{"formula": "titanite-type CaGe2O5", "sg": "C2/c, No. 15", "case": "Zn_Ge (6-fold site), 1 in 8", "xc": "DFT-r2SCAN", "lattice constant a [Å]": 6.575, "lattice constant b [Å]": 8.842, "lattice constant c [Å]": 7.074, "mean distance from the doped site to its 6 nearest neighbours [Å]": 2.059, "change in volume per atom [%]": 2.934}
{"formula": "Sn6S2SeTe3", "sg": "C2/m", "case": "(010) surface, 12.9 Å film", "xc": "LAK", "remark": "doubtful: it includes the strain energy of another functional's geometry", "surface energy [J/m²]": -0.1}
{"formula": "In6Mg2Sr", "sg": "Immm, No. 71", "xc": "DFT-HSE06", "remark": "doubtful: it includes the strain energy of another functional's geometry", "formation energy [eV per atom]": -0.2}
{"formula": "Ba3Ge2Mg", "sg": "Ibam, No. 72", "case": "(010) face, 23.0 Å film", "xc": "LAK", "calculated band gap [eV]": 0.4}
{"formula": "Au6Ba2GaZn", "sg": "R-3m, No. 166", "case": "Al_Ga, 1 in 4", "xc": "DFT-r2SCAN", "lattice constant a [Å]": 6.886, "lattice constant c [Å]": 17.81, "mean distance from the doped site to its 6 nearest neighbours [Å]": 2.511, "change in volume per atom [%]": -0.038}
{"formula": "AlGa5N6", "sg": "C222, No. 21", "case": "F_i×, 24-atom cell, from the pure elements", "xc": "DFT-r2SCAN", "formation energy [eV]": 1.4}
{"formula": "Ru2Co2NiAl5", "case": "(11-20) film, about 8 Å thick (on the ordered crystal's own axes), with Cu for the outermost Al", "xc": "DFT-PBEsol", "work function [eV]": 4.9}
{"formula": "TiF3", "sg": "Pm-3m", "case": "Hf substituting for Ti, 1 in 8", "xc": "DFT-r2SCAN", "remark": "doubtful", "substitution energy [eV]": -0.5}
{"formula": "NSnTi2", "sg": "P63/mmc, No. 194", "case": "(11-20) face, 7.8 Å film", "xc": "DFT-r2SCAN", "surface energy [J/m²]": 1.5}
{"formula": "Al6O2SSe6", "sg": "Imm2, No. 44", "xc": "MACE-MPA-0 (machine-learned potential)", "bulk modulus [GPa]": 31}
{"formula": "GaIn4Pt", "sg": "P4/mmm, No. 123", "xc": "MACE-MPA-0 (machine-learned potential)", "volume [Å³ per atom]": 24}
{"formula": "Au5BiCu", "sg": "P4/mmm, No. 123", "xc": "AM05", "density of states within about 0.4 eV of the Fermi level [states/eV per atom]": 0.351}
{"formula": "BaO3Ti", "sg": "C2221, No. 20", "case": "H_O (site 5 of 5), 1 in 18", "xc": "DD-RSH-CAM", "remark": "doubtful", "net spin moment of the cell [μB]": 0.500, "largest spin moment on one atom [μB]": 0.374}
{"formula": "Al3NiPtRu", "sg": "P4mm, No. 99", "case": "(110) face, 6.4 Å film", "xc": "DFT-r2SCAN", "mean distance to the nearest neighbour [Å]": 2.505, "distance between the film's outermost nuclei [Å]": 4.445, "shortest distance between two atoms [Å]": 2.379}
{"formula": "AgCo2Cu", "sg": "I4/mmm, No. 139", "case": "(100) face, 7.1 Å film", "xc": "DFT-r2SCAN", "surface energy [J/m²]": 1.6}
{"formula": "AlAsGa6Sb6", "sg": "R3m, No. 160", "case": "As_i×, 42-atom cell", "xc": "DFT-PBEsol", "density of states within about 0.4 eV of the Fermi level [states/eV per atom]": 0.139}
{"formula": "Hf4Sc3Zr4", "sg": "Immm, No. 71", "xc": "DFT-PBEsol", "elastic Debye temperature [K]": 251.4}
{"formula": "Bi4S2Sb2Te7", "sg": "P1, No. 1", "case": "Cd_Bi (site 3 of 4), 1 in 8", "xc": "HSE06+D3(BJ)", "remark": "doubtful: it includes the strain energy of another functional's geometry", "substitution energy [eV]": 0.1}
{"formula": "ReFeP", "sg": "Pnma", "case": "(010) surface, 5.6 Å film", "xc": "TM", "remark": "doubtful: it includes the strain energy of another functional's geometry", "surface energy [J/m²]": 3.3}
{"formula": "Nd2CN2O2", "sg": "P-3m1", "xc": "DFT-r2SCAN", "volume [Å³ per atom]": 15}
{"formula": "Co2Ni3Pt2", "sg": "R-3m, No. 166", "xc": "PBEsol+DMFT", "largest lasting moment of a d shell in the paramagnet [μB]": 1.597, "largest instantaneous moment of a d shell [μB]": 1.894}
{"formula": "MoNb3S7Se", "sg": "R3m, No. 160", "case": "V_S× (site 1 of 7), 36-atom cell, from the pure elements", "xc": "DFT (LDA)", "remark": "doubtful: it includes the strain energy of another functional's geometry", "formation energy [eV]": 3.9}
{"formula": "P3Rh4Sr", "sg": "P4/mmm, No. 123", "case": "Se_P (4-fold site), 1 in 12", "xc": "DFT-HSE06", "density of states within about 0.4 eV of the Fermi level [states/eV per atom]": 0.249}
{"formula": "pyrochlore Gd2O7Sn2", "case": "Zr_Gd, 1 in 8", "xc": "DFT-PBEsol", "lattice constant a [Å]": 10.44, "mean distance from the doped site to its 8 nearest neighbours [Å]": 2.341, "change in volume per atom [%]": -0.407}